Computed values

PBEsol gives YLuPAsO8 (I-4m2, no. 119) a static dielectric constant κ of 9.9. PBEsol predicts that CaAl2S4 (I422) has a static dielectric constant κ of 12.3. PBEsol gives barium calcium selenide (BaCa3Se4) (Cmmm, no. 65) (on the lattice of BaCa3S4) a static dielectric constant κ of 11.7. PBEsol gives NaBrF2 (P63/mmc) (at 12 GPa) (remark: doubtful) a static dielectric constant κ of 4.7. PBEsol predicts that CsRbMg3SiAs4 (P2, no. 3) (remark: doubtful) has a static dielectric constant κ of 13.7. r2SCAN+D3(BJ) gives 1:2 ordered perovskite Ba3CaTa2O9 a static dielectric constant κ of 42.1. In experiments on it, the static permittivity is 30 (perovskite, ceramic, microwave, 7 GHz). r2SCAN gives ilmenite-type ZnSnO3 (R-3) (-1.5% biaxial strain in the (0001) plane) a static dielectric constant κ of 12.9. PBEsol predicts that potassium sodium cadmium telluride (KNaCdTe2) (I-4m2, no. 119) (remark: doubtful) has a static dielectric constant κ of 16.8. r2SCAN gives cadmium zinc telluride (CdZn3Te4) (Pm, no. 6) (on the lattice of MgZn3Te4) a static dielectric constant κ of 10.2. r2SCAN gives Ge3CO8 (C2, no. 5) a static dielectric constant κ of 5.1. r2SCAN gives lead bismuth vanadium oxide (PbBiVO5) (P-1, no. 2) (-1.5% uniaxial strain along [001]) a static dielectric constant κ of 21.7. PBEsol predicts that Sr2BN2Cl (R-3m) has a static dielectric constant κ of 7.9.